First-principles data

Calculations on the reaction O-H* + SiMe2(NMe2)2 → O-SiMe2(NMe2)* + HNMe2 (first ligand exchange) on amorphous SiO2 surface bearing 4.1 OH groups per nm² (surface supercell of 1.45 nm²) with RPBE//r2SCAN+rVV10 (remark: r2SCAN+rVV10 missed its lab check on barriers; a higher saddle may lie on the way; one patch of a glass that a learned potential made; other bonds change too; the path ends above the lowest product, and the step's own rise may be far lower; the saddle covers only a later part of the step) yield a maximum uphill energy along the full pathway through desorption, from any state to any later one of 1.31 eV.

Calculations on a surface O atom (bonded to H and 2 Hf; donating an H bond to O; 0.2 Å above the adsorbate-free surface's top heavy atom) beside reacted acetylacetone (enol) (split into C5H7O2 (on Hf) and H (on O)) on bare amorphous HfO2 (coverage 0.84 per nm²) with r2SCAN on r2SCAN+rVV10 geometries (remark: one small patch, and a learned potential made the glass; other products may be lower) yield a Bader charge on O in the ground state of -1.34 e and a QTAIM charge of O in the presence of the core hole, including the hole's charge of -0.81 e.